With r2SCAN, we obtain for the 193Ir Mössbauer spectrum of Sc2Ni3IrSn4 (P-4m2) a quadrupole splitting (Ir) of -0.97 mm/s, a field gradient Vzz (Ir) of -6.31 ×10²¹ V/m² and a field gradient's asymmetry (Ir) of 0.00. Calculations on the 197Au Mössbauer spectrum of tetragonal Ag₂AuAl (I4/mmm) with r2SCAN yield a quadrupole splitting (Au) of -1.48 mm/s, a field gradient Vzz (Au) of -14.0 ×10²¹ V/m² and a field gradient's asymmetry (Au) of 0.00. With r2SCAN with HSE06 band edges, we obtain for a K interstitial defect (Kᵢ) in anatase titanium(IV) oxide (I4₁/amd) a transition level above valence band (+1/0) of 3.63 eV and a transition level below conduction band (+1/0) of 0.00 eV. Calculations on tetragonal Ag₄TiSe₄ (I-42m) with r2SCAN with spin–orbit coupling (remark: The undoped crystal's own electrons and holes change the coefficient by 10 μV/K or more up to 10¹⁸ per cm³ at 900 K, and the second set's often at heavier doping and lower temperature too. Those values hang on the gap, and on giving electrons and holes the same relaxation time. r2SCAN usually makes a gap too narrow. HSE06 gives these bands a gap of 1.92 eV) yield a undoped Seebeck coefficient (c, 600 K) of -612 μV/K. With r2SCAN, we obtain for monoclinic Na₂HgPdF₈ (P2/m) a field gradient Vzz (Hg) of -43.3 ×10²¹ V/m² and a field gradient's asymmetry (Hg) of 0.71. Calculations on a W interstitial defect (Wᵢ) in rhombohedral yttrium oxide fluoride with r2SCAN with HSE06 band edges (remark: further charges may be stable) yield an emission width at 300 K (electron capture at charge +3) of 0.57 eV. Calculations on tetragonal lithium manganese dioxide with r2SCAN yield a Curie Weiss temperature of -333 K. Calculations on GaVF4 (C2/c) with r2SCAN with spin–orbit coupling yield a magnetic anisotropy constant of 0.099 MJ/m³, a magnetic anisotropy energy of 0.051 meV per magnetic atom, a magnetic anisotropy field of 0.88 T, a magnetic hardness parameter of 1.25 and a bound on the energy product of 16 kJ/m³. With r2SCAN, we obtain for cubic Sr₄NiSb₃O₁₂ (Im-3m) a Curie temperature of 85 K, a mean field temperature of 101 K and a Curie Weiss temperature of 101 K. With r2SCAN with spin–orbit coupling, we obtain for ScMn2SiC (Cmcm) a magnetic anisotropy constant of 0.0045 MJ/m³ and a magnetic anisotropy energy of 0.0009 meV per magnetic atom. Calculations on orthorhombic Cs₂KU₂S₇ (Cmcm) with r2SCAN+rVV10 yield a net moment of 0.08 μB/atom. With r2SCAN, we obtain for CoNiPt2 (Cmmm) a field gradient's asymmetry (Co) of 0.27 and a field gradient's asymmetry (Ni) of 0.65. With HSE06, we obtain for a Sn vacancy defect (Vac(Sn)) in monoclinic Ag₂CdSnSeS₃ (Cm) a transition level above valence band (+2/+1) of 0.55 eV, a transition level below conduction band (+2/+1) of 0.58 eV, a transition level above valence band (+1/0) of 0.82 eV and a transition level below conduction band (+1/0) of 0.31 eV. With r2SCAN+rVV10 with HSE06 band edges, we obtain for Mn on the Mg site (Mn(Mg)) in monoclinic Mg₃Te₂Se (Cc) (Wyck. 4a, frac. coords. 0.03 0.42 0.02, most defect-favoring growth limit) (remark: further charges may be stable) a formation energy with Fermi level at valence band top (charge +2) of 0.40 eV, a formation energy with Fermi level at valence band top (charge +1) of -0.10 eV and a formation energy with Fermi level at valence band top (charge 0) of 0.14 eV. Calculations on holes in monoclinic Bi₃InSn₂Se₈ (C2/m) with r2SCAN with spin–orbit coupling (remark: The undoped crystal's own electrons and holes change the coefficient by 10 μV/K or more up to 10²⁰ per cm³ at 300 K, up to 10²⁰ at 600 K and up to 10²¹ at 900 K, and the second set's often at heavier doping and lower temperature too. Those values, of which some even have their sign reversed, hang on the gap, and on giving electrons and holes the same relaxation time. r2SCAN usually makes a gap too narrow. HSE06 gives these bands a gap of 0.08 eV) yield a Seebeck coefficient at 300 K (doping 1e+19 per cm³) of 21 μV/K. Calculations on orthorhombic IrOF₂ (Pca2₁) with r2SCAN+rVV10 yield a field gradient Vzz (Ir) of -11.1 ×10²¹ V/m², a field gradient's asymmetry (Ir) of 0.70, a quadrupole coupling size (Ir) of 219 MHz and a highest NQR line (Ir) of 118 MHz. Calculations on triclinic SrAg₂SiSeS₃ (P1) with r2SCAN yield a rms displacement along one axis at 298 K (Ag) of 0.165 Å, a rms displacement along one axis at 298 K (Sr) of 0.135 Å, a rms displacement along one axis at 298 K (Si) of 0.099 Å, a rms displacement along one axis at 298 K (Se) of 0.112 Å and a rms displacement along one axis at 298 K (S) of 0.117 Å. Calculations on tetragonal Sr₂Pt₃AuZn₄ (P-4m2) with r2SCAN yield a field gradient Vzz (Au) of 24.8 ×10²¹ V/m² and a field gradient's asymmetry (Au) of 0.00. Calculations on tetragonal FrAuBr₂Cl (I4/mmm) with r2SCAN+rVV10 shifted to the HSE06 gap yield a refractive index at 589 nm of 1.57. Calculations on monoclinic La₃AuO₆ (P2/m) (300 K) with r2SCAN yield a lattice thermal conductivity within one 100 nm grain (a) of 2.5 W/(m K), a lattice thermal conductivity within one 100 nm grain (b) of 2.9 W/(m K) and a lattice thermal conductivity within one 100 nm grain (c) of 1.7 W/(m K). Calculations on Sb on Se's site in RuMo2Se4 (P-1) (site 2i at 0.12 0.28 0.88) with HSE06 yield a transition level above valence band (0/-1) of 0.34 eV and a transition level below conduction band (0/-1) of 0.57 eV. Calculations on trigonal ZnGaAlF₆ (P312) with r2SCAN yield a rms displacement along one axis at 298 K (Zn) of 0.126 Å, a rms displacement along one axis at 298 K (Ga) of 0.193 Å, a rms displacement along one axis at 298 K (Al) of 0.117 Å and a rms displacement along one axis at 298 K (F) of 0.144 Å. Calculations on holes in rhombohedral Lu₂O₃ (lutetium sesquioxide) (R-3c) with HSE06 with spin–orbit coupling yield a Seebeck coefficient at 600 K (doping 1e+18 per cm³) of 880 μV/K, a Seebeck coefficient at 600 K (doping 1e+19 per cm³) of 681 μV/K, a Seebeck coefficient at 600 K (doping 1e+20 per cm³) of 483 μV/K and a Seebeck coefficient at 600 K (doping 1e+21 per cm³) of 285 μV/K. With r2SCAN with spin–orbit coupling, we obtain for rhombohedral Na₃CoCr₃S₈ (R-3m) a magnetic anisotropy constant of -0.33 MJ/m³ and a magnetic anisotropy energy of -0.19 meV per magnetic atom. With r2SCAN with spin–orbit coupling, we obtain for RhPd5Pt4 (C2/m) an orbital moments (spins along [0.70 0 1], Rh) of 0.089 μB and an orbital moments (spins along [−0.36 0 1], Rh) of 0.057 μB. With r2SCAN+rVV10 shifted to the HSE06 gap, we obtain for RbICl2 (R-3m) a Abbe number of 18. With r2SCAN, we obtain for PdAuGa4 (P4/mmm) a quadrupole coupling size (Au) of 39.0 MHz and a highest NQR line (Au) of 19.5 MHz. With r2SCAN, we obtain for orthorhombic RbP₄N₇ (Pnma) a hole polaron mass of 5.4 m_e. With r2SCAN, we obtain for Rb3NaHg2H8 (P-3m1) a field gradient Vzz (Hg) of -21.7 ×10²¹ V/m² and a field gradient's asymmetry (Hg) of 0.00. With r2SCAN, we obtain for the 197Au Mössbauer spectrum of monoclinic Ba₆Rh₂Au (C2/m) a quadrupole splitting (Au) of -2.18 mm/s, a field gradient Vzz (Au) of -19.8 ×10²¹ V/m² and a field gradient's asymmetry (Au) of 0.49. Calculations on monoclinic Zn₂Ti₃O₈ (C2/m) with r2SCAN yield a hole polaron mass of 5.4 m_e. Calculations on monoclinic Ba₂CaP₂ (P2₁/c) with r2SCAN with spin–orbit coupling yield a undoped Seebeck coefficient (second, 900 K) of -460 μV/K.